DFT results

Compound	Space group	Case	Theory	Remark	Result	lab value
rhombohedral ordered Ge0.5Si3.5C	R3m	under biaxial strain of -1% in the (11-20) plane	GGA-PBEsol	-	volume per atom 16.0 Å³ per atom	-
MnP-type PdSn	-	-	GGA-PBEsol	-	density of states N(E) averaged over approximately E_F ± 0.2 eV 0.234 states/eV per atom	-
bcc hafnium	-	-	LAK	-	density of states N(E) averaged over approximately E_F ± 0.2 eV 2.062 states/eV per atom; mean Fermi velocity ⟨v_F⟩ 3.593 10⁵ m/s	-
Co4PdFe	Pmm2	-	DFT-LDA	-	net magnetic moment μ 1.55 μB/atom	-
ScP	P63/mmc	-	GGA-PBEsol	-	ρ 3.364 g/cm^3; nearest-neighbor distance averaged over all atoms 2.659 Å; lattice constant a 3.679 Å; cell parameter along the c axis 6.396 Å; average nearest-neighbor distance at the 8-coordinate Sc site 2.794 Å	ScP (NaCl type, Fm-3m): density 3.365 g/cm³ (powder, x-ray density)
tetragonal intermetallic TaPt6Sn	P4/mmm	-	r²SCAN	-	volume per atom 16.0 Å³ per atom	-
tetragonal intermetallic Hf3VNi4	P4/mmm	-	DFT-LDA	doubtful	bulk elastic modulus 188 GPa	-
trigonal ordered NbS0.5Se0.5Te	P3m1	under biaxial strain of +1% in the (0001) plane	HSE	-	theoretical energy gap 0.00 eV	-